Simulation summary

According to r²SCAN's bands fitted to HSE06's (with spin-orbit coupling), Tl₃AsSe₃ (space group P2₁3) (temperature: 600, bands: hse06, carriers: holes, doping: 19) has a band gap of the bands used, in HSE06 with spin-orbit coupling of 1.41 eV.
According to r²SCAN's bands fitted to HSE06's (with spin-orbit coupling), PdSnS (space group P2₁3) (temperature: 600, bands: hse06, carriers: holes, doping: 19) has a band gap of the bands used, in HSE06 with spin-orbit coupling of 0.31 eV.
At the r²SCAN's bands fitted to HSE06's (with spin-orbit coupling) level, ZnAs (space group Pbca) (temperature: 900, bands: hse06, carriers: holes, doping: 19) shows a band gap of the bands used, in HSE06 with spin-orbit coupling of 0.91 eV.
At the r²SCAN's bands fitted to HSE06's (with spin-orbit coupling) level, ordered Cd₀.₅Zn₀.₅Sb₂ (space group P4₁) (temperature: 600, bands: hse06, carriers: electrons, doping: 19) shows a band gap of the bands used, in HSE06 with spin-orbit coupling of 1.10 eV.
According to r²SCAN's bands fitted to HSE06's (with spin-orbit coupling), La₃Au₃Bi₄ (space group I-43d) (temperature: 300, bands: hse06, carriers: holes, doping: 19) has a band gap of the bands used, in HSE06 with spin-orbit coupling of 0.49 eV.
According to r²SCAN's bands fitted to HSE06's (with spin-orbit coupling), Bi₆MoO₁₂ (space group R-3) (temperature: 900, bands: hse06, carriers: electrons, doping: 19) has a band gap of the bands used, in HSE06 with spin-orbit coupling of 2.44 eV.
According to r²SCAN's bands fitted to HSE06's (with spin-orbit coupling), RbIn5Te8 (space group I-4m2) (temperature: 600, bands: hse06, carriers: holes, doping: 19) has a band gap of the bands used, in HSE06 with spin-orbit coupling of 1.17 eV.
According to r²SCAN's bands fitted to HSE06's (with spin-orbit coupling), Mg5ZnSb4 (space group P3m1) (temperature: 300, bands: hse06, carriers: electrons, doping: 19) has a band gap of the bands used, in HSE06 with spin-orbit coupling of 0.20 eV.
According to r²SCAN's bands fitted to HSE06's (with spin-orbit coupling), CsNaSn2Sb2 (space group R3m) has a band gap of the bands used, in HSE06 with spin-orbit coupling of 0.38 eV.
According to r²SCAN's bands fitted to HSE06's (with spin-orbit coupling), Ru₂ZrSi (space group Fm-3m) (temperature: 900, bands: hse06, carriers: holes, doping: 19) has a band gap of the bands used, in HSE06 with spin-orbit coupling of 0.89 eV.
At the r²SCAN's bands fitted to HSE06's (with spin-orbit coupling) level, Hg₃W₄Mo₂Se₁₂ (space group C2/m) (temperature: 600, bands: hse06, carriers: electrons, doping: 19) shows a band gap of the bands used, in HSE06 with spin-orbit coupling of 0.88 eV.
According to r²SCAN's bands fitted to HSE06's (with spin-orbit coupling), ThCoSb (space group F-43m) (temperature: 900, bands: hse06, carriers: holes, doping: 19) has a band gap of the bands used, in HSE06 with spin-orbit coupling of 1.06 eV.
At the r²SCAN's bands fitted to HSE06's (with spin-orbit coupling) level, ordered Mg₀.₇₅Cd₀.₂₅Sb₂ (space group C222) (temperature: 900, bands: hse06, carriers: electrons, doping: 19) shows a band gap of the bands used, in HSE06 with spin-orbit coupling of 1.22 eV.
At the r²SCAN's bands fitted to HSE06's (with spin-orbit coupling) level, Zn3TeSe2 (space group Cc) shows a band gap of the bands used, in HSE06 with spin-orbit coupling of 2.09 eV.
At the r²SCAN's bands fitted to HSE06's (with spin-orbit coupling) level, ordered Cd₀.₂₅Zn₀.₇₅Sb₂ (space group C2) (temperature: 900, bands: hse06, carriers: electrons, doping: 19) shows a band gap of the bands used, in HSE06 with spin-orbit coupling of 1.11 eV.
According to r²SCAN's bands fitted to HSE06's (with spin-orbit coupling), As₂SeS₂ (space group P2₁/c) has a band gap of the bands used, in HSE06 with spin-orbit coupling of 1.80 eV.
According to r²SCAN's bands fitted to HSE06's (with spin-orbit coupling), r-BN (space group R3m) (temperature: 300, bands: hse06, carriers: holes, doping: 19) has a band gap of the bands used, in HSE06 with spin-orbit coupling of 5.40 eV.
At the r²SCAN's bands fitted to HSE06's (with spin-orbit coupling) level, Li₄BaSe₃ (space group R-3m) (temperature: 300, bands: hse06, carriers: holes, doping: 19) shows a band gap of the bands used, in HSE06 with spin-orbit coupling of 3.08 eV.
According to r²SCAN's bands fitted to HSE06's (with spin-orbit coupling), La3Au3Bi3As (space group R3c) (temperature: 900, bands: hse06, carriers: holes, doping: 19) has a band gap of the bands used, in HSE06 with spin-orbit coupling of 0.56 eV.
According to r²SCAN's bands fitted to HSE06's (with spin-orbit coupling), α-RuP4 (space group P21/c) (temperature: 600, bands: hse06, carriers: holes, doping: 19) has a band gap of the bands used, in HSE06 with spin-orbit coupling of 1.49 eV.
At the r²SCAN's bands fitted to HSE06's (with spin-orbit coupling) level, stannite-type Cu₂CdSiTe₄ shows a band gap of the bands used, in HSE06 with spin-orbit coupling of 1.22 eV.
According to r²SCAN's bands fitted to HSE06's (with spin-orbit coupling), ZnGaON (space group Pmc2₁) has a band gap of the bands used, in HSE06 with spin-orbit coupling of 1.79 eV.
According to r²SCAN's bands fitted to HSE06's (with spin-orbit coupling), chalcopyrite In₀.₅Ga₀.₅As (temperature: 300, bands: hse06, carriers: holes, doping: 19) has a band gap of the bands used, in HSE06 with spin-orbit coupling of 0.80 eV.
According to r²SCAN's bands fitted to HSE06's (with spin-orbit coupling), RhIrS₃ (space group Pca2₁) (temperature: 600, bands: hse06, carriers: electrons, doping: 19) has a band gap of the bands used, in HSE06 with spin-orbit coupling of 1.11 eV.
At the r²SCAN's bands fitted to HSE06's (with spin-orbit coupling) level, Mg₃SbAs (space group P3m1) (temperature: 600, bands: hse06, carriers: electrons, doping: 19) shows a band gap of the bands used, in HSE06 with spin-orbit coupling of 0.93 eV.
According to r²SCAN's bands fitted to HSE06's (with spin-orbit coupling), BiCuOSe (space group P4/nmm) has a band gap of the bands used, in HSE06 with spin-orbit coupling of 0.72 eV.
According to r²SCAN's bands fitted to HSE06's (with spin-orbit coupling), ZrIBr (space group Cm) (temperature: 900, bands: hse06, carriers: holes, doping: 19) has a band gap of the bands used, in HSE06 with spin-orbit coupling of 0.94 eV.
At the r²SCAN's bands fitted to HSE06's (with spin-orbit coupling) level, Sr₂HgSn (space group Fm-3m) (temperature: 600, bands: hse06, carriers: electrons, doping: 19) shows a band gap of the bands used, in HSE06 with spin-orbit coupling of 0.06 eV.
At the r²SCAN's bands fitted to HSE06's (with spin-orbit coupling) level, chalcopyrite AgGaTe₂ (temperature: 600, bands: hse06, carriers: holes, doping: 19) shows a band gap of the bands used, in HSE06 with spin-orbit coupling of 1.00 eV.
According to r²SCAN's bands fitted to HSE06's (with spin-orbit coupling), Ba₄Bi₂O (space group I4mm) has a band gap of the bands used, in HSE06 with spin-orbit coupling of 0.49 eV.
At the r²SCAN's bands fitted to HSE06's (with spin-orbit coupling) level, Bi₄CuSnIr₇Se₁₁ (space group R3) (temperature: 600, bands: hse06, carriers: electrons, doping: 19) shows a band gap of the bands used, in HSE06 with spin-orbit coupling of 0.88 eV.
According to r²SCAN's bands fitted to HSE06's (with spin-orbit coupling), SrNiO3 (space group C2/m) (temperature: 600, bands: hse06, carriers: electrons, doping: 19) has a band gap of the bands used, in HSE06 with spin-orbit coupling of 2.03 eV.